Simulation summary

When the bcc Mo(001) / Cu-terminated θ-CuAl2(001) junction (listed bottom to top, common cell with 4:1 surface unit cells, peak strain 2.5%, successive crystals' close-packed directions rotated 45°) is calculated with r2SCAN (remark: an idealized interface; a layer is distorted or partly rebuilt; a lower structure may exist), the net Bader charge per area of the lower Mo is -3.7 e/nm² and the net Bader charge per area of the upper CuAl2 is 3.7 e/nm².